Computed values

formula & space group & theory & remark & result \\
\hline
orthorhombic Sc5MnIr6 intermetallic & Immm & r2SCAN & - & computed Eg 0.00 eV \\
hexagonal CaTa6Sn6 intermetallic & P6/mmm & r2SCAN & - & real dielectric function ε1(633 nm) 2.2; ε″(633 nm) 19 \\
rhombohedral Ba3O8P2 & R-3m & r2SCAN & - & Vzz at the P nucleus -0.90 ×10²¹ V/m²; EFG asymmetry (P) 0.00 \\
Heusler Ag2InTb & - & r2SCAN & - & modulus of elasticity in shear 27.9 GPa; tensile modulus 75.6 GPa; Poisson's coefficient ν 0.35; mass density 9.68 g/cm^3; B 86.6 GPa; AU 2.1 \\
Sr3CoNbO7 & Cm & HSE06 & - & max abs(m) in Co atomic spheres 2.99 Bohr magnetons; max abs(m) in O atomic spheres 0.18 Bohr magnetons \\
orthorhombic Cr2O8PoSn & Cmmm & r2SCAN+U & - & total magnetic moment per atom 0.00 μB per atom \\
tetragonal Rh2VSn intermetallic & I4/mmm & r2SCAN & - & Vzz at the Rh nucleus 3.19 ×10²¹ V/m²; EFG asymmetry (Rh) 0.03; Vzz at the V nucleus -0.52 ×10²¹ V/m²; EFG asymmetry (V) 0.00; unsigned quadrupole coupling constant (QCC) of V 0.652 MHz; highest-frequency V NQR line 0.140 MHz \\
rhombohedral MgHf intermetallic & R-3m & r2SCAN & - & volume per atom 22.8 A^3/atom \\
tetragonal Rh4Pt4In intermetallic & I4/mmm & r2SCAN & - & volume per atom 15.0 A^3/atom \\
triclinic AgMg2Nb2O8 (silver magnesium niobium oxide) & P-1 & r2SCAN & - & mean Ag Bader volume 15.0 Å^3; mean Mg Bader volume 4.8 Å^3; mean Nb Bader volume 9.4 Å^3; mean O Bader volume 14.0 Å^3 \\
Sr3(BO3)P & P63/mmc & GW (G0W0 from r2SCAN) & - & computed Eg (direct) 3.75 eV; Z factor at the valence band edge 0.77; quasiparticle weight at the conduction band minimum 0.81; computed electronic band gap Eg with SOC included 3.51 eV; computed direct band gap with SOC 3.74 eV \\
orthorhombic Ti6CrIr5 intermetallic & Cmmm & r2SCAN & - & intraband plasma frequency 4.11 eV; rms electron group velocity at EF 3.98 ×10⁵ m/s; resistivity–mean free path product (ρλ) 12.6 ×10⁻¹⁶ Ω m²; minimum plasma frequency 3.12 eV; maximum plasma frequency 5.56 eV; resistivity × MFP along the best axis 7.15 ×10⁻¹⁶ Ω m² \\
CH3O3PSn & P21/c & r2SCAN+rVV10 & - & elastic modulus c46 -1.9 GPa \\
orthorhombic Tl2AgCdBr5 (thallium silver cadmium bromide) & Cmc21 & r2SCAN+rVV10 & - & Vzz at the Ag nucleus 10.5 ×10²¹ V/m²; EFG asymmetry (Ag) 0.55; Vzz at the Cd nucleus 2.59 ×10²¹ V/m²; EFG asymmetry (Cd) 0.60 \\
ZrNiGeAs & P4/nmm & r2SCAN & - & ΔEf -0.74 eV per atom \\
tetragonal SrCoZnP (strontium cobalt zinc phosphide) & P4/nmm & r2SCAN+rVV10 & - & hyperbolic spectral bandwidth Δ(ħω) 0.00 eV; ⟨ε2^inter⟩ (800–2500 nm) 31 \\
hexagonal Ca2Ni3Ga intermetallic & P63/mmc & r2SCAN & metallic, and in good metals electrons carry most of the heat & Pugh's ductility index (B/G) 2.35; compressional wave velocity 5.00 km/s; S-wave velocity VS 2.60 km/s; average acoustic velocity 2.91 km/s; ΘD 344 K; glass limit of κ_lat 0.89 W/m·K \\
C18H4F10O6 & Aea2 & r2SCAN+rVV10 & - & computed Eg (direct) 4.11 eV \\
monoclinic Fe(NH3)2C2O4 & C2/c & r2SCAN+U+rVV10 & - & bulk modulus 24 GPa \\
cubic CaLaZnSn intermetallic & F-43m & r2SCAN & - & wavelength of the dip in reflectivity 660 nm; R_min at the reflectivity dip 42 % \\
PrTbH2I4 & P-6m2 & r2SCAN+rVV10 shifted to the HSE06 gap & - & long-wavelength refractive index 2.30; ion-clamped dielectric constant 5.30; optical constant n at 589 nm 2.41; birefringence Δn at long wavelengths 0.023; birefringence at 589 nm 0.035; Abbe no. 16 \\
monoclinic ZrTaS4 (zirconium tantalum sulfide) & C2/m & r2SCAN+rVV10 & - & elastic modulus c11 48.1 GPa; elastic modulus c12 10.6 GPa; elastic modulus c13 33.9 GPa; elastic modulus c22 165 GPa; elastic modulus c23 31.0 GPa; elastic modulus c33 112 GPa \\
monoclinic Li2MnUTe4 (lithium manganese uranium telluride) & P2/m & r2SCAN+rVV10 & - & ΔEf -0.93 eV per atom \\
rhombohedral Fr3Rb2AuSb2 (francium rubidium gold antimonide) & R-3m & HSE06 & - & computed Eg (direct) 1.72 eV; computed electronic band gap Eg with SOC included 1.17 eV; computed direct band gap with SOC 1.55 eV \\
monoclinic Tm3Co2Ge4 (thulium cobalt germanide) & C2/m & r2SCAN & - & elastic modulus c11 165 GPa; elastic modulus c12 91.0 GPa; elastic modulus c13 43.3 GPa; elastic modulus c22 194 GPa; elastic modulus c23 45.1 GPa; elastic modulus c33 224 GPa \\
monoclinic As2P3Sc6Se & C2/m & r2SCAN & - & intraband plasma frequency 3.36 eV; rms electron group velocity at EF 6.90 ×10⁵ m/s; resistivity–mean free path product (ρλ) 31.0 ×10⁻¹⁶ Ω m²; minimum plasma frequency 2.97 eV; maximum plasma frequency 3.63 eV; resistivity × MFP along the best axis 27.1 ×10⁻¹⁶ Ω m² \\
cubic TaCoNiZn intermetallic & F-43m & r2SCAN & - & magnetic moment at the Co site 1.43 Bohr magnetons; magnetic moment at the Ni site 0.58 Bohr magnetons \\
orthorhombic Ti6AlC4 (titanium aluminum carbide) & Cmcm & r2SCAN & - & mean Ti Bader volume 9.6 Å^3; mean Al Bader volume 22.3 Å^3; mean C Bader volume 13.3 Å^3 \\
Sr2BiScO6 & P21/c & r2SCAN & - & modulus of elasticity in shear 77.6 GPa; tensile modulus 197 GPa; Poisson's coefficient ν 0.27; mass density 6.31 g/cm^3; B 141 GPa; AU 0.04 \\
monoclinic F2Ge2O & C2/m & r2SCAN+rVV10 shifted to the HSE06 gap & - & n(589 nm) at 22° from the a axis 1.92; refractive index nb at 589 nm 1.96; n (λ = 589 nm, E at 32° to c) 2.03 \\
tetragonal AgMnI4 (silver manganese iodide) & I-4 & r2SCAN+U+rVV10 & - & size of the spin moment per manganese atom with spin-orbit interaction included 4.42 Bohr magnetons; total spin magnetic moment with spin-orbit coupling 4.19 μB per formula unit \\
orthorhombic SrBi4Ti4O15 (strontium bismuth titanium oxide) & Cmc21 & HSE06 & - & computed Eg 4.09 eV \\